1. ordered LaLiSi0.25Ge0.75 (No. 5): r²SCAN theoretical band gap 0.00 eV
2. Mn3AuN (P-4m2), +3% biaxial strain in the (110) plane: HSE theoretical band gap 0.00 eV
3. Co3AgCu2 (P3m1): r²SCAN+rVV10 theoretical band gap 0.00 eV
4. Ag2HgSiS2Te2 (Aem2): HSE theoretical band gap 1.59 eV